Simulation summary

| crystal | system | method | remark | shortest bond from adsorbate C to surface Ru [Å] |
|---|---|---|---|---|
| dicobalt hexacarbonyl tert-butylacetylene adsorbed on bare Ru(0001) | coverage 0.63 per nm², intact | rev-vdW-DF2 | partly dissociated, with a bond stretched by over 18% | 2.08 |